Computed values

crystal  case  method  remark  ETS − E(separated reactants) [eV]  surface reaction barrier starting from the adsorbed state [eV]  transition-state energy difference between the inhibited and uninhibited surfaces (inhibited − uninhibited, each at its best site) [eV]
amorphous SiO2 with 4.1 OH per nm²  reaction O-H* + Hf(MeCp)2Me(OMe) → O-Hf(MeCp)2(OMe)* + CH4 (Hf(MeCp)2Me(OMe) = methoxo(methyl)bis(methylcyclopentadienyl)hafnium) at a full inhibitor layer of trimethoxy(propyl)silane (bound by Si(nPr)(OMe)3 + H* → SiC5H13O2* + CH4O; 2.8 per nm²), 1.45 nm² cell  HSE06-D3(BJ)//r2SCAN+rVV10  not checked against measurements; a structure isn't fully relaxed; from a constrained structure, not a true saddle; one patch of a glass that a learned potential made; the slab has a lower form  3.75  4.50  4.55